Task: estimate the HSE06 with spin–orbit coupling result for electrons in MgZn2(AsO4)2 [P21/c].
Answer: Seebeck coefficient S at T = 900 K and doping concentration 1e+18 cm⁻³ -518 μV K⁻¹, Seebeck coefficient S at T = 900 K and doping concentration 1e+19 cm⁻³ -321 μV K⁻¹ and Seebeck coefficient S at T = 900 K and doping concentration 1e+20 cm⁻³ -142 μV K⁻¹

Q: What does r2SCAN with spin–orbit coupling give for electrons in Ca2HfZrN4 [P2/m] (remark: The undoped crystal's own electrons and holes change the coefficient by 10 μV/K or more up to 10¹⁸ per cm³ at 900 K, and the second set's often at heavier doping and lower temperature too. Those values hang on the gap, and on giving electrons and holes the same relaxation time. r2SCAN usually makes a gap too narrow. HSE06 gives these bands a gap of 1.37 eV)?
A: The Seebeck coefficient S at T = 900 K and doping concentration 1e+18 cm⁻³ is -475 μV K⁻¹, the Seebeck coefficient S at T = 900 K and doping concentration 1e+19 cm⁻³ is -418 μV K⁻¹, the Seebeck coefficient S at T = 900 K and doping concentration 1e+20 cm⁻³ is -229 μV K⁻¹ and the Seebeck coefficient S at T = 900 K and doping concentration 1e+21 cm⁻³ is -81 μV K⁻¹.

Q: What does HSE06 with spin–orbit coupling give for positive charge carriers (holes) in Rb₂MgH₄ [Pnma]?
A: The Seebeck coefficient S at T = 900 K and doping concentration 1e+18 cm⁻³ is 767 μV K⁻¹, the Seebeck coefficient S at T = 900 K and doping concentration 1e+19 cm⁻³ is 568 μV K⁻¹, the Seebeck coefficient S at T = 900 K and doping concentration 1e+20 cm⁻³ is 370 μV K⁻¹ and the Seebeck coefficient S at T = 900 K and doping concentration 1e+21 cm⁻³ is 174 μV K⁻¹.

Task: estimate the HSE06 with spin–orbit coupling result for n-type conduction in Hf₃ZrO₈ [I4̄2m].
Answer: Seebeck coefficient S at T = 900 K and doping concentration 1e+18 cm⁻³ -764 μV K⁻¹, Seebeck coefficient S at T = 900 K and doping concentration 1e+19 cm⁻³ -565 μV K⁻¹, Seebeck coefficient S at T = 900 K and doping concentration 1e+20 cm⁻³ -369 μV K⁻¹ and Seebeck coefficient S at T = 900 K and doping concentration 1e+21 cm⁻³ -183 μV K⁻¹

Task: estimate the r2SCAN with spin–orbit coupling result for n-type conduction in CuZn₂AlSe₄ [I4̄2m].
Answer: Seebeck coefficient S at T = 900 K and doping concentration 1e+18 cm⁻³ -391 μV K⁻¹, Seebeck coefficient S at T = 900 K and doping concentration 1e+19 cm⁻³ -204 μV K⁻¹ and Seebeck coefficient S at T = 900 K and doping concentration 1e+20 cm⁻³ -73 μV K⁻¹

Task: estimate the HSE06 with spin–orbit coupling result for holes in BaH2SiP4O14 [P-1] (remark: The holes are so heavy that they may hop rather than move in bands, which the calculation assumes).
Answer: Seebeck coefficient S at T = 900 K and doping concentration 1e+18 cm⁻³ 834 μV K⁻¹, Seebeck coefficient S at T = 900 K and doping concentration 1e+19 cm⁻³ 635 μV K⁻¹, Seebeck coefficient S at T = 900 K and doping concentration 1e+20 cm⁻³ 437 μV K⁻¹ and Seebeck coefficient S at T = 900 K and doping concentration 1e+21 cm⁻³ 238 μV K⁻¹

Q: What does r2SCAN with spin–orbit coupling give for n-type conduction in Sr₃In₂O₆ [I4/mmm]?
A: The Seebeck coefficient S at T = 900 K and doping concentration 1e+18 cm⁻³ is -517 μV K⁻¹, the Seebeck coefficient S at T = 900 K and doping concentration 1e+19 cm⁻³ is -322 μV K⁻¹ and the Seebeck coefficient S at T = 900 K and doping concentration 1e+20 cm⁻³ is -146 μV K⁻¹.

Q: What does HSE06 with spin–orbit coupling give for positive charge carriers (holes) in Ba₂ZnN₂ [I4/mmm]?
A: The Seebeck coefficient S at T = 900 K and doping concentration 1e+18 cm⁻³ is 745 μV K⁻¹, the Seebeck coefficient S at T = 900 K and doping concentration 1e+19 cm⁻³ is 577 μV K⁻¹, the Seebeck coefficient S at T = 900 K and doping concentration 1e+20 cm⁻³ is 383 μV K⁻¹ and the Seebeck coefficient S at T = 900 K and doping concentration 1e+21 cm⁻³ is 206 μV K⁻¹.

Task: estimate the r2SCAN with spin–orbit coupling result for n-type conduction in triclinic Ca₅(AsO₄)₃F apatite.
Answer: Seebeck coefficient S at T = 900 K and doping concentration 1e+18 cm⁻³ -548 μV K⁻¹, Seebeck coefficient S at T = 900 K and doping concentration 1e+19 cm⁻³ -351 μV K⁻¹ and Seebeck coefficient S at T = 900 K and doping concentration 1e+20 cm⁻³ -168 μV K⁻¹

Task: estimate the HSE06 with spin–orbit coupling result for n-type conduction in Zn₂HfO₄ [C2/m].
Answer: Seebeck coefficient S at T = 900 K and doping concentration 1e+18 cm⁻³ -512 μV K⁻¹, Seebeck coefficient S at T = 900 K and doping concentration 1e+19 cm⁻³ -316 μV K⁻¹ and Seebeck coefficient S at T = 900 K and doping concentration 1e+20 cm⁻³ -139 μV K⁻¹

Task: estimate the HSE06 with spin–orbit coupling result for positive charge carriers (holes) in SrZnHf₂N₄ [Cmcm].
Answer: Seebeck coefficient S at T = 900 K and doping concentration 1e+18 cm⁻³ 730 μV K⁻¹, Seebeck coefficient S at T = 900 K and doping concentration 1e+19 cm⁻³ 532 μV K⁻¹, Seebeck coefficient S at T = 900 K and doping concentration 1e+20 cm⁻³ 341 μV K⁻¹ and Seebeck coefficient S at T = 900 K and doping concentration 1e+21 cm⁻³ 170 μV K⁻¹

Task: estimate the r2SCAN with spin–orbit coupling result for n-type conduction in Ba₂GaSnAs [P2₁/m] (remark: The undoped crystal's own electrons and holes change the coefficient by 10 μV/K or more up to 10¹⁹ per cm³ at 300 K, up to 10²⁰ at 600 K and up to 10²⁰ at 900 K, and the second set's often at heavier doping and lower temperature too. Those values, of which some even have their sign reversed, hang on the gap, and on giving electrons and holes the same relaxation time. r2SCAN usually makes a gap too narrow. HSE06 gives these bands a gap of 0.22 eV).
Answer: Seebeck coefficient S at T = 900 K and doping concentration 1e+18 cm⁻³ 16 μV K⁻¹, Seebeck coefficient S at T = 900 K and doping concentration 1e+19 cm⁻³ 9 μV K⁻¹, Seebeck coefficient S at T = 900 K and doping concentration 1e+20 cm⁻³ -65 μV K⁻¹ and Seebeck coefficient S at T = 900 K and doping concentration 1e+21 cm⁻³ -100 μV K⁻¹

Task: estimate the r2SCAN with spin–orbit coupling result for n-type conduction in marcasite-type RuP₂ (remark: The undoped crystal's own electrons and holes change the coefficient by 10 μV/K or more up to 10¹⁸ per cm³ at 600 K and up to 10¹⁹ at 900 K, and the second set's often at heavier doping and lower temperature too. Those values, of which some even have their sign reversed, hang on the gap, and on giving electrons and holes the same relaxation time. r2SCAN usually makes a gap too narrow. HSE06 gives these bands a gap of 1.05 eV).
Answer: Seebeck coefficient S at T = 900 K and doping concentration 1e+18 cm⁻³ 38 μV K⁻¹, Seebeck coefficient S at T = 900 K and doping concentration 1e+19 cm⁻³ -285 μV K⁻¹, Seebeck coefficient S at T = 900 K and doping concentration 1e+20 cm⁻³ -283 μV K⁻¹ and Seebeck coefficient S at T = 900 K and doping concentration 1e+21 cm⁻³ -124 μV K⁻¹

Task: estimate the r2SCAN with spin–orbit coupling result for n-type conduction in Sr₂LaBiO₆ [R3̄].
Answer: Seebeck coefficient S at T = 900 K and doping concentration 1e+18 cm⁻³ -699 μV K⁻¹, Seebeck coefficient S at T = 900 K and doping concentration 1e+19 cm⁻³ -501 μV K⁻¹, Seebeck coefficient S at T = 900 K and doping concentration 1e+20 cm⁻³ -306 μV K⁻¹ and Seebeck coefficient S at T = 900 K and doping concentration 1e+21 cm⁻³ -130 μV K⁻¹

Task: estimate the r2SCAN with spin–orbit coupling result for n-type conduction in Sr₂Al₂GeO₇ [P2₁].
Answer: Seebeck coefficient S at T = 900 K and doping concentration 1e+18 cm⁻³ -534 μV K⁻¹, Seebeck coefficient S at T = 900 K and doping concentration 1e+19 cm⁻³ -338 μV K⁻¹ and Seebeck coefficient S at T = 900 K and doping concentration 1e+20 cm⁻³ -156 μV K⁻¹

Task: estimate the r2SCAN with spin–orbit coupling result for electrons in HgGa2Se2 [R-3m].
Answer: Seebeck coefficient S at T = 900 K and doping concentration 1e+18 cm⁻³ -628 μV K⁻¹, Seebeck coefficient S at T = 900 K and doping concentration 1e+19 cm⁻³ -431 μV K⁻¹, Seebeck coefficient S at T = 900 K and doping concentration 1e+20 cm⁻³ -242 μV K⁻¹ and Seebeck coefficient S at T = 900 K and doping concentration 1e+21 cm⁻³ -104 μV K⁻¹